* Zr-Hf-Al compound Zr6HfAl [P-6m2]: optB88-vdW (remark: without LO-TO splitting) maximum zone-center phonon frequency (no LO-TO splitting) 227 cm^-1
* IrCu [Pm-3m]: MACE-MPA-0 (machine-learned potential) (remark: without LO-TO splitting) maximum zone-center phonon frequency (no LO-TO splitting) 211 cm^-1
* SrNiSi2 [R-3m]: HISS (remark: without LO-TO splitting) maximum zone-center phonon frequency (no LO-TO splitting) 347 cm^-1
* In4Al2As3Sb3 [P3m1]: PBEsol (remark: without LO-TO splitting) maximum zone-center phonon frequency (no LO-TO splitting) 307 cm^-1
* nickel silicide (Ni2Si3) [P63/mmc], with the lattice vectors of Pt2Si3: PBEsol (remark: without LO-TO splitting) maximum zone-center phonon frequency (no LO-TO splitting) 259 cm^-1
* Mn-Zn-Ga-Pb compound Mn4Zn3GaPb4 [Amm2]: PET-OMat-S (machine-learned potential) (remark: not the ground state; without LO-TO splitting) maximum zone-center phonon frequency (no LO-TO splitting) 219 cm^-1
* Al2Ga2PAs3 [Pmm2]: GFN1-xTB (tight binding) (remark: without LO-TO splitting) maximum zone-center phonon frequency (no LO-TO splitting) 380 cm^-1
* Cu-Ga compound Cu2Ga3 [P-3m1], with the lattice vectors of Cu2Al3: HSE06 (remark: without LO-TO splitting) maximum zone-center phonon frequency (no LO-TO splitting) 232 cm^-1
* KBeN [Cmce]: PET-OMat-S (machine-learned potential) (remark: doubtful: it relaxed to a cell whose proportions differ from the given one's by over 8%; without LO-TO splitting) maximum zone-center phonon frequency (no LO-TO splitting) 887 cm^-1
* BaZn2AlSn [I4mm]: HSE06 (remark: without LO-TO splitting) maximum zone-center phonon frequency (no LO-TO splitting) 259 cm^-1
* Zr-In compound ZrIn3 [I4/mmm], under biaxial strain of +2.4% in the (001) plane, other dimensions fixed: r2SCAN (remark: without LO-TO splitting) maximum zone-center phonon frequency (no LO-TO splitting) 162 cm^-1
* Nb-V-Al compound Nb2V3Al [R-3m], under biaxial strain of +2.4% in the (11-20) plane: r2SCAN (remark: without LO-TO splitting) maximum zone-center phonon frequency (no LO-TO splitting) 423 cm^-1
* Mn-Rh compound MnRh [Pm-3m], under biaxial strain of +1.6% in the (110) plane: HSEsol (remark: without LO-TO splitting) maximum zone-center phonon frequency (no LO-TO splitting) 234 cm^-1
* rubidium iridium selenide (RbIrSe2) [P-3m1]: PET-OMat-S (machine-learned potential) (remark: without LO-TO splitting) maximum zone-center phonon frequency (no LO-TO splitting) 205 cm^-1
* PtIr2Cu [P4/mmm]: HSEsol (remark: without LO-TO splitting) maximum zone-center phonon frequency (no LO-TO splitting) 248 cm^-1
* strontium gallium phosphide (SrGaP) [P4/nmm]: LDA (remark: without LO-TO splitting) maximum zone-center phonon frequency (no LO-TO splitting) 359 cm^-1